Simulation summary

Y2CdMgAs2O2 (space group P-4m2) by DFT (PBEsol) => electron effective mass 1.41 m0
PdP2S6 (space group C2), sheet, 1 layer by rVV10 => electron effective mass 0.85 m0
monoclinic In2Ga4Te3S3 (space group Cm) by r2SCAN+D3(BJ) => electron effective mass 0.32 m0
monoclinic cesium potassium sodium iodide (Cs2KNa3I6) (space group Cm) by SOGGA => electron effective mass 0.31 m0
Sr2SiGeF2 (space group Cm) by DFT (PBEsol) (remark: doubtful) => electron effective mass 0.29 m0
monoclinic barium scandium gold selenide (BaScAuSe3) (space group P21/m) by r2SCAN meta-GGA => electron effective mass 0.29 m0
orthorhombic Rb2Na4AsP (space group Pmm2) by r2SCAN meta-GGA => electron effective mass 0.13 m0
monoclinic hafnium vanadium oxide (HfV2O6) (space group C2/m) by r2SCAN meta-GGA => electron effective mass 1.70 m0
Ti2N2S (space group Cmc21) by LMBJ => electron effective mass 1.07 m0
rhombohedral MgPb3S2Se2 (space group R3m) by r2SCAN meta-GGA => electron effective mass 0.26 m0
rhombohedral gallium fluoride (space group R-3m) by GLLB-SC => electron effective mass 0.47 m0
monoclinic barium zirconium oxide (Ba2Zr3O8) (space group C2/m) by DFT (PBEsol) => electron effective mass 1.27 m0
monoclinic Cu2ScAlS2Se2 (space group C2) by DFT (PBEsol) (remark: doubtful) => electron effective mass 0.78 m0
rhombohedral Sb2S2Te (space group R3m), sheet, thickness 1 layer by HSE06+D3(BJ) => electron effective mass 0.17 m0
orthorhombic PbSbO2I (space group Cmcm) by DFT-LDA => electron effective mass 0.42 m0
monoclinic Cr2CuAgSbS6 (space group C2) by DFT (PBEsol) => electron effective mass 0.49 m0
monoclinic lithium orthoantimonate (space group P2/c) by LAK => electron effective mass 0.60 m0
orthorhombic Ca8BiAs3O2 (space group Amm2) by DFT (PBEsol) => electron effective mass 0.24 m0
trigonal CsPdO6I (space group P312) by HSE06 hybrid DFT => electron effective mass 1.87 m0
SrMgZn3O5 (space group Cm) by r2SCAN meta-GGA => electron effective mass 0.29 m0
triclinic Zn12Sb5As3O24 (space group P1) by HSE06 hybrid DFT => electron effective mass 2.19 m0
Zr4O4Te3S (space group I4mm) by rev-vdW-DF2 => electron effective mass 1.12 m0
tetragonal Pb10Mg2Te3Se6S3 (space group I4/mmm) by r2SCAN meta-GGA => electron effective mass 0.15 m0
rhombohedral Ir4Bi3AsS4 (space group R3) by MGGAC (remark: doubtful) => electron effective mass 0.69 m0
YFeF6 (space group Fm-3m) by HSE06 hybrid DFT (remark: doubtful) => electron effective mass 4.53 m0
triclinic calcium lead oxide (CaPb2O5) (space group P-1) by LDA+U => electron effective mass 0.30 m0
Cs2KHSe2O8 (space group C2/m) by vdW-DF-cx => electron effective mass 0.64 m0
rhombohedral ScGeBiTe4 (space group R3m) by r2SCAN+rVV10 (remark: doubtful) => electron effective mass 0.35 m0
monoclinic HfPtS3Se (space group Pm) by GLLB-SC => electron effective mass 0.47 m0
monoclinic Ra2Mg2SbPH2 (space group Pm) by r2SCAN meta-GGA => electron effective mass 0.34 m0
monoclinic sodium gold lead selenide (NaAuPbSe2) (space group P2/c) by r2SCAN meta-GGA => electron effective mass 0.32 m0
hexagonal molybdenum ditelluride (space group P-6m2), sheet, N = 2 layers by HSE06 hybrid DFT (remark: doubtful) => electron effective mass 0.46 m0